DFT results

| Compound | Space group | Case | Method | Electronic density of states near the Fermi level (within about 0.4 eV) [states/eV per atom] |
|---|---|---|---|---|
| Y3Cu2In3 | P31m | neutral In vacancy, 24-atom cell | WC | 0.707 |